Computed values

diamond(111), with one H on each top C atom, after replacing 9.1 H per nm² by F, 0.88 nm² cell by r²SCAN+rVV10 (remark: from a provisional projection) → mean ICOHP of the intact back bonds to C before the modification (surface C bonded to 1 F of the added atoms) -10.78 eV, mean ICOHP of the intact back bonds to C after the modification (surface C bonded to 1 F of the added atoms) -10.91 eV
initially bare 4H-SiC(11-20) after adsorption of 14.9 O per nm², 1.07 nm² cell by r²SCAN+rVV10 (remark: a lower structure may exist; a rebuilt layer, which a real surface needn't reach; from a provisional projection) → mean ICOHP of the intact back bonds to C before the modification (lifted surface Si bonded to 3 O of the added atoms) -8.88 eV, mean ICOHP of the intact back bonds to C after the modification (lifted surface Si bonded to 3 O of the added atoms) -7.35 eV